Computed values

With r²SCAN + Boltzmann transport with a constant relaxation time, we obtain for Pd5CdP (P4/mmm) (r2SCAN structure) (remark: this method missed its lab check on Hall coefficients for a constant mean free path; the mean Hall coefficient's sign depends on the scattering that is assumed) a normal Hall coefficient at 295 K (low field along a, negative for n-type conduction) of 0.735 ×10⁻¹⁰ m³/C, an ordinary weak-field Hall coefficient at 295 K with the field along the c axis (negative for electron-like carriers) of -2.20 ×10⁻¹⁰ m³/C and a 295 K ordinary Hall coeff. (low field, avg. over directions, − for electrons, + for holes) of -0.244 ×10⁻¹⁰ m³/C.
With DFT-r2SCAN, we obtain for N on O's site in amorphous In-Ga-Zn oxide (In:Ga:Zn = 3:2:1) (at an O site originally bonded to Ga at 1.88 Å, Ga at 1.89 Å, In at 2.25 Å, In at 2.29 Å) (remark: a learned potential made the glass; not checked against measurements, and a related check on crystals missed; one site in one model) an O vacancy filling energy relative to ½N2 (q = 0 empty, q = -1 filled, EF at the CBM, negative if exothermic) of 0.21 eV and an O vacancy filling energy relative to ½N2 (q = +2 empty, q = -1 filled, EF at the CBM, negative if exothermic) of 0.14 eV.
Calculations on gaseous TiCl(NH2)3 (name: triamidochlorotitanium) with B2GP-PLYP-D3(BJ)//ωB97X-D3(BJ) (remark: not checked against measurements) yield an ionisation energy (vertical) of 9.62 eV, an AIE of 8.60 eV, an EA (vertical) of -0.23 eV, an adiabatic electron affinity Eea of 0.69 eV and a vertical detachment energy of the anion of 1.25 eV.
With transition-state theory on HSE06-D3(BJ)//r²SCAN+rVV10, we obtain for the etch step (*Ge)(*Si)SiCl2 → the surface without it + SiCl2(g) (SiCl2 leaving; once the site has reacted with 1 HCl) on Si0.5Ge0.5(100)-(2×1) with one Cl per dimer atom (surface unit cell of 1.22 nm²) (remark: r2SCAN+rVV10 missed its lab check on barriers; a lower path may exist; includes the strain of a crowded layer; one random arrangement of the alloy; the products lie above the transition state; the saddle may be that of another motion) a log10 of the rate coefficient for barrier crossing in s⁻¹ at 25 °C of -24.5, a log10 of the rate coefficient for barrier crossing in s⁻¹ at 250 °C of -8.1 and a log10 of the rate coefficient for barrier crossing in s⁻¹ at 600 °C of 0.7.
Calculations on wurtzite Al0.83Sc0.17N with Lu on 2.08% of the cation sites (stress-free, one quasi-random Al39Sc8LuN48 cell, single domain) with DFT-r2SCAN (remark: the same calculation in r2SCAN+rVV10 missed its lab check) yield a piezo coefficient d33 of 10.1 pm/V, a piezo coefficient d31 of -3.9 pm/V, a piezo coefficient d15 of -2.7 pm/V and a d33,f (clamped film, along c) of 6.69 pm/V.
With LAK on r²SCAN geometries, we obtain for a Ga atom (bonded to 4 O; 3.74 Å from the defect) at interstitial H (charge -1; as H on metal; nearest metals Zn at 1.6 Å, Ga at 2.4 Å, Zn at 2.8 Å, Zn at 2.9 Å and Zn at 3.0 Å) in a-In–Ga–Zn–O with cation ratio In:Ga:Zn = 1:3:6 (remark: such values missed their lab check; a learned potential made the glass; usually not the lowest form at this charge) a gallium-71 quadrupolar coupling C_Q of -20.8 MHz.
With rev-vdW-DF2//r²SCAN+rVV10, we obtain for the reaction H2O(g) → OH* + H* (dissociative adsorption; OH goes to the Ga atom and H to the N atom) at two bonded surface atoms (bare Ga and bare N) on clean GaN(10-10) (1.32 nm² cell) (remark: not checked against measurements) an overall reaction energy, from the separated reactants to the product of -2.27 eV.
With PBEsol on HSE06 geometries, we obtain for the point defect Mn_Ga in monoclinic indium gallium zinc oxide (InGaZnO4) (P2/m, no. 10) (Ga and Zn ordered in rows, charge +2, spin 1, about Cs symmetry, nucleus: Mn with 5 O at 1.67 to 2.09 Å, part of the defect and with the most spin) (remark: transition-metal guests' couplings missed their lab check; the orbital term is left out, and may be large) an isotropic part of the manganese-55 hyperfine interaction of -103 MHz and a ⁵⁵Mn dipolar HFC constant (A∥ − A_iso)/2 of 49.4 MHz.